Computed values

low-density non-crystalline InGaZnO$_4$ (mass density 4.75 g/cm³), O atom (bonded to 2 In and 1 Zn; 3.75 Å from the defect) at an O vacancy holding one H (charge +1; as H on metal; the missing O was bonded to 1 Ga and 3 Zn; nearest metals Ga at 1.7 Å, Zn at 2.0 Å, Zn at 2.3 Å, Zn at 2.6 Å and Ga at 3.8 Å); LAK on r²SCAN geometries (remark: such values missed their lab check; a learned potential made the glass); C_Q(¹⁷O): 4.49 MHz